{"formula": "bare rutile TiO2(110)", "case": "etch step NF3(g) → 2 F (each on 1 Ti) + NF (on 1 O), with the surface's Ti-O parted (NF3 breaking its N-F bond), 1.15 nm² cell", "xc": "r²SCAN+rVV10", "remark": "sensitive to the slab's thickness", "F-N separation at the saddle point (bond broken in the reaction) [angstrom]": 1.84, "ν_imag of the transition state (lower bound) [cm-1]": 234}